At the GGA-PBEsol level, WO₃ (P-42₁m) shows a length of lattice vector a of 7.596 Å, a c-axis lattice parameter of 3.870 Å, a ρ of 6.897 g cm⁻³ and a mean nearest-neighbour distance of 1.808 Å. Measurements on WO3 (monoclinic, P21/c) find a density of 7.2 g/cm³.
According to LDA, CdZn₅STe₃Se₂ (Pm) has an average electron effective mass of 0.08 mₑ.
At the Hartree-Fock level, SbAs₃Se₂Te₄ (Pm) shows a median optical excitation energy of 6.447 eV.
According to GGA-PBEsol, LiScSeTe (R3m) has a formation energy per atom of -1.09 eV per atom.
At the mBEEF level, Cr₃Ge (Pm-3n) (under uniaxial strain of +1% in the [111] direction) shows an electronic DOS in a window of about ±0.2 eV centered on the Fermi energy of 0.706 states/eV per atom, a ΔE vs. the undeformed cell of 1.101 meV per atom and a σ (uniaxial, tension positive) of 3.274 GPa.
According to r²SCAN, Zr₃NiO (Cmcm) has an electronic DOS in a window of about ±0.2 eV centered on the Fermi energy of 0.663 states/eV per atom.
According to HSE06+D3, C₁₀H₈As₃O₆V (C2) (remark: doubtful: it relaxed to a cell whose proportions differ from the given one's by over 8%) has a calculated E_g^dir of 2.967 eV.
According to GGA-PBEsol, LaLu₅IrSe₂ (Amm2) (remark: without LO-TO splitting) has a maximum zone-center phonon frequency (no LO-TO splitting) of 154 cm⁻¹.
At the HSE06+D3 level, CS₂ (Cmce) shows a V/N of 29.5 A^3/atom.
According to PET-OMat-S (machine-learned potential), Fe₃Pt (P2/m) has a lowest optical phonon frequency at Γ (imaginary shown as negative) of 86.71 cm⁻¹.
At the WC level, LaGa₂Si₂ (P-3m1) shows a formation energy per atom of -0.38 eV per atom.
According to PET-OMat-S (machine-learned potential), HfCoGa2 (Cmcm) (+2% biaxial strain in the (100) plane) has a ΔE vs. the undeformed cell of 6.169 meV per atom and a mean in-plane stress σ_∥ (positive = tensile) of 3.106 GPa.